tetragonal (P42/nmc) ZrO2 with Mg on 3.12% of the cation sites and compensating vacancies on 1.56% of the O sites, clamped to the polar phase's (111) plane at 0% biaxial strain, in its own lowest orientation, one quasi-random Zr31MgO63 cell / LDA (remark: not checked against measurements) / calculated energy band gap (counting any defect levels): 3.90 eV
layered hexagonal (held flat) GaN with Mg on 25% of the cation sites and Si on 25% of the cation sites, stress-free, one quasi-random Ga24Mg12Si12N48 cell / PBEsol (remark: the same calculation in HSE06 missed its lab check) / calculated energy band gap (counting any defect levels): 1.52 eV